DFT results

DFT (PBE) gives tetragonal ordered Sn0.2Si0.8C (I-4m2, No. 119) (-1.5% biaxial strain in the (001) plane) a strain perpendicular to the (001) plane of 1.056 %.